Calculated properties

* Si (P43212): PBEsol mean electronic relative permittivity 24.66, long-wavelength refractive index (mean over directions) 4.966; vs experimental value: Si (Fd-3m): electronic permittivity = 11.6, refractive index = 3.42 (mid-infrared)
* MnFe7 (Fm-3m): AM05+SOC magnetic moment 2.70 μB per atom